DFT results

At the HSE06 hybrid DFT level, an O vacancy holding one H (charge 0; as H on metal; the missing O was bonded to 2 Ga and 1 Zn; nearest metals Zn at 1.6 Å, Ga at 2.0 Å, Ga at 2.6 Å, Ga at 3.2 Å and Zn at 3.2 Å) in amorphous Ga-Zn-O with Ga:Zn = 1:2 (remark: not checked against measurements; a learned potential made the glass; it may ionize in a larger cell) shows an energy relative to the mean of the two neighbouring charge states (positive if this form is never stable) of 1.12 eV. At the HSE06 hybrid DFT level, an O vacancy holding one H (charge 0; as H on metal; the missing O was bonded to 3 In and 1 Zn; nearest metals Zn at 2.3 Å, In at 2.3 Å, In at 2.3 Å, In at 2.6 Å and In at 3.0 Å) in amorphous oxide with a metal composition of In:Ga:Zn = 1:3:6 (remark: not checked against measurements; a learned potential made the glass; it may ionize in a larger cell) shows an energy relative to the mean of the two neighbouring charge states (positive if this form is never stable) of 0.23 eV. At the HSE06 hybrid DFT level, interstitial H (charge 0; as H on metal; nearest metals Ga at 2.1 Å, Ga at 2.5 Å, In at 2.5 Å, Ga at 2.6 Å and Ga at 3.1 Å) in amorphous In-Ga-O with In:Ga = 1:2 (remark: not checked against measurements; a learned potential made the glass) shows an energy relative to the mean of the two neighbouring charge states (positive if this form is never stable, counting only the hydride at -1) of 2.06 eV.